Calculated properties

Within DFT (PBE), ordered In0.5Ga0.5As0.5Sb0.5 (P3m1) (under biaxial strain of -3.6% in the (0001) plane) is found to have an atomic volume of 28 Å³ per atom. Within DFT (PBEsol), PbCdSe2 (R3m) (pressurized to 2 GPa) is found to have an atomic volume of 31 Å³ per atom.